Q: What does MACE-MPA-0+D3(BJ) (machine-learned potential) give for LiNbIrAl [F-43m]?
A: The bulk modulus is 194 GPa.

Q: What does r²SCAN give for Ag substituting for Pt (next to 2 Co, 4 Fe, 2 Ni and 4 Pt) in Fe4Co2Pt5Ni5 [Amm2] (1 in 10)?
A: The lattice constant a is 3.732 Å, the lattice constant b is 7.513 Å, the lattice constant c is 14.44 Å, the mean distance from the doped site to its 12 nearest neighbours is 2.682 Å and the change in volume per atom is 0.322 %.